According to rev-vdW-DF2//r²SCAN+rVV10, the etch step (*Ge)GeH2Cl + HCl(g) → *GeH + GeH2Cl2(g) (HCl breaking the last Ge-Ge back bond) on Ge(111):H (1 H per top Ge) (1.25 nm² surface cell) (remark: r2SCAN+rVV10 missed its lab check on barriers) has an Ea (from the adsorbed state) of 1.60 eV, a relative TS energy (separated reactants = 0) of 1.35 eV and a reverse activation energy relative to the adsorbed products of 1.56 eV. At the HSE06-D3(BJ)//r²SCAN+rVV10 with a CCSD(T) cluster correction level, the reaction O-SiH(NMe2)2* + NH3 → O-Si(NH2)(NMe2)2* + H2 (co-reactant's ligand exchange; following O-H* + SiH(NMe2)3 → O-SiH(NMe2)2* + HNMe2; the grafted Si is bonded to one O of the surface) on OH-terminated α-cristobalite SiO₂(101) with 4.9 OH nm⁻² as single silanols (1.63 nm² supercell) (remark: r2SCAN+rVV10 missed its lab check on barriers; a higher saddle may lie on the way) shows an activation energy Ea measured from the adsorbed state of 1.89 eV, a relative energy of the TS (separated reactants = 0) of 1.25 eV and a reverse activation energy relative to the adsorbed products of 1.41 eV. According to rev-vdW-DF2//r²SCAN+rVV10, the etch step (*Si)GeF3 → *SiF + GeF2(g) (GeF2 leaving; once the site has reacted with 2 F2; Ge in place of the reacting Si atom) on (2×1)-reconstructed Si(100) carrying one F on every dimer atom (1.18 nm² surface cell) (remark: r2SCAN+rVV10 missed its lab check on barriers) has an activation energy Ea of 0.93 eV. At the RPBE//r²SCAN+rVV10 level, the etch step *AlF + HF(g) → *AlF-F + H (on 1 O) (HF splitting its H-F bond; once the site has reacted with 1 HF) on bare amorphous Al2O3 (at a site with one Al that starts bonded to F at 1.66, O at 1.71, O at 1.79 and O at 1.83 Å, 1.11 nm² cell) (remark: not checked against measurements; one patch of a glass that a learned potential made) shows an Ea (from the adsorbed state) of 0.24 eV, a relative TS energy (separated reactants = 0) of -0.25 eV and a reverse activation energy of 0.50 eV. At the HSE06-D3(BJ)//r²SCAN+rVV10 with a ωB97M-V cluster correction level, the reaction N-SiF3* + NH3 → N-SiF2(NH2)* + HF (co-reactant's ligand exchange; following N-H* + SiF4 → N-SiF3* + HF; the grafted Si is bonded to one NH of the surface) on β-Si₃N₄(0001) surface with 6.0 NH₂/nm² and 6.0 NH/nm² (1.50 nm² supercell) (remark: r2SCAN+rVV10 missed its lab check on barriers) shows an activation energy Ea measured from the adsorbed state of 0.90 eV, a relative energy of the TS (separated reactants = 0) of 0.39 eV, a reverse activation energy relative to the adsorbed products of 0.23 eV and an overall barrier Eb (biggest climb from any state to a downstream state, up to and including desorption) of 1.36 eV. According to HSE06-D3(BJ)//r²SCAN+rVV10 with a ωB97M-V cluster correction, the reaction GeH3(g) + H* → GeH4(g) (abstraction by a radical) at a surface Ge atom next to Si on H-covered Si(001)-2×1 (2.36 nm² cell) (remark: r2SCAN+rVV10 missed its lab check on barriers; a barrierless path may exist) has an activation energy Ea measured from the adsorbed state of 0.07 eV, a relative energy of the TS (separated reactants = 0) of -0.22 eV, a reverse activation energy relative to the adsorbed products of 0.53 eV and an overall barrier Eb (biggest climb from any state to a downstream state, up to and including desorption) of 0.21 eV. According to r²SCAN+rVV10, the reaction NH3(g) + CH3* → NH2* + CH4(g) (exchange with a surface group; the molecule's H atom bonds to the surface group's C atom, and the rest of the molecule stays on the surface) at a surface Ga atom on otherwise H-covered GaN(0001) surface at +3.0% biaxial in-plane strain (θ(H) = 3/4, H adsorbed on a neighbouring Ga atom, in-plane cell area 1.11 nm²) (remark: not checked against measurements) has an Ea from the adsorbed state of 1.49 eV, a saddle-point energy relative to the separated reactants of -0.43 eV and a reverse activation energy from the adsorbed products of 0.26 eV.